Q: What does DFT (PBEsol) give for chromium titanium aluminium carbide [P6<sub>3</sub>/mmc]?
A: The lowest optical-branch frequency at the BZ center (negative for an imaginary mode) is 75.95 cm⁻¹.